First-principles data

crystal, space group, functional, volume [Å³/atom]
YTiNbO6, P21/c, r2SCAN+U, 11.8